formula	space group	theory	result	experiment
KAu2PSe4	I222, No. 23	TASK	onset of strong absorption (10 per μm) 3.171 eV; reflectance at 589 nm 19.05 %; refractive index at 589 nm 2.549; extinction coefficient at 589 nm 0.020; refractive index at 193 nm 1.782; extinction coefficient at 193 nm 1.034	-
Al2SeSTe	Cc, No. 9	PBEsol	onset of strong absorption (10 per μm) 2.760 eV; reflectance at 589 nm 24.60 %; refractive index at 589 nm 2.968; extinction coefficient at 589 nm 0.000; refractive index at 193 nm 1.941; extinction coefficient at 193 nm 2.133	-
Zn2GeO4	I-42d, No. 122	PBEsol	onset of strong absorption (10 per μm) 3.392 eV; reflectance at 589 nm 14.33 %; refractive index at 589 nm 2.195; extinction coefficient at 589 nm 0.202; refractive index at 193 nm 2.062; extinction coefficient at 193 nm 0.483	Zn2GeO4 (hexagonal, R-3): refractive index 1.769 (at 589 nm, in the basal plane)
Ca3SbBr3	Pm-3m, No. 221	HSE06	onset of strong absorption (10 per μm) 2.884 eV; reflectance at 589 nm 15.81 %; refractive index at 589 nm 2.320; extinction coefficient at 589 nm 0.000; refractive index at 193 nm 1.735; extinction coefficient at 193 nm 0.993	-
LaCuS2	R-3m	GW (G0W0 from r2SCAN)	onset of strong absorption (10 per μm) 3.420 eV; reflectance at 589 nm 17.54 %; refractive index at 589 nm 2.441; extinction coefficient at 589 nm 0.000; refractive index at 193 nm 2.380; extinction coefficient at 193 nm 1.495	-
Zn2CdS2Se	Cmc21, No. 36	HSE06	onset of strong absorption (10 per μm) 4.252 eV; reflectance at 589 nm 16.86 %; refractive index at 589 nm 2.393; extinction coefficient at 589 nm 0.000; refractive index at 193 nm 2.544; extinction coefficient at 193 nm 1.557	-
ordered Cs0.5Rb1.5LiSb	Pm, No. 6	HSE06	onset of strong absorption (10 per μm) 2.227 eV; reflectance at 589 nm 27.55 %; refractive index at 589 nm 3.178; extinction coefficient at 589 nm 0.300; refractive index at 193 nm 1.082; extinction coefficient at 193 nm 0.957	-
NaTePO5	P-1, No. 2	PBEsol	onset of strong absorption (10 per μm) 4.159 eV; reflectance at 589 nm 11.51 %; refractive index at 589 nm 2.027; extinction coefficient at 589 nm 0.000; refractive index at 193 nm 1.808; extinction coefficient at 193 nm 1.302	-
SnGe5Se3Te3	Cm	PBEsol	onset of strong absorption (10 per μm) 0.820 eV; reflectance at 589 nm 72.03 %; refractive index at 589 nm 4.329; extinction coefficient at 589 nm 5.788; refractive index at 193 nm 1.206; extinction coefficient at 193 nm 2.164	-
Rh4BiP3S4	R3, No. 146	SCAN+rVV10	onset of strong absorption (10 per μm) 1.729 eV; reflectance at 589 nm 49.85 %; refractive index at 589 nm 5.278; extinction coefficient at 589 nm 1.639; refractive index at 193 nm 1.634; extinction coefficient at 193 nm 2.200	-
LuNbO4	I41/amd	r2SCAN	onset of strong absorption (10 per μm) 5.333 eV; reflectance at 589 nm 12.72 %; refractive index at 589 nm 2.109; extinction coefficient at 589 nm 0.000; refractive index at 193 nm 2.359; extinction coefficient at 193 nm 0.806	-
ordered HfTi2Si0.5Ge0.5O8	Immm, No. 71	HSE06	onset of strong absorption (10 per μm) 4.535 eV; reflectance at 589 nm 14.92 %; refractive index at 589 nm 2.259; extinction coefficient at 589 nm 0.000; refractive index at 193 nm 1.926; extinction coefficient at 193 nm 0.866	-
In3GaAl2As2Sb4	P1, No. 1	r2SCAN	onset of strong absorption (10 per μm) 1.768 eV; reflectance at 589 nm 41.38 %; refractive index at 589 nm 4.318; extinction coefficient at 589 nm 1.088; refractive index at 193 nm 0.897; extinction coefficient at 193 nm 2.357	-
InCuSnS3	Ama2, No. 40	r2SCAN	onset of strong absorption (10 per μm) 1.670 eV; reflectance at 589 nm 36.85 %; refractive index at 589 nm 3.575; extinction coefficient at 589 nm 1.310; refractive index at 193 nm 1.881; extinction coefficient at 193 nm 2.188	-
PbTi3O7	P21/m, No. 11	HSE06	onset of strong absorption (10 per μm) 4.310 eV; reflectance at 589 nm 17.08 %; refractive index at 589 nm 2.409; extinction coefficient at 589 nm 0.000; refractive index at 193 nm 2.252; extinction coefficient at 193 nm 1.461	-
In2GaN3	P31m	r2SCAN	onset of strong absorption (10 per μm) 2.301 eV; reflectance at 589 nm 20.53 %; refractive index at 589 nm 2.600; extinction coefficient at 589 nm 0.354; refractive index at 193 nm 2.129	-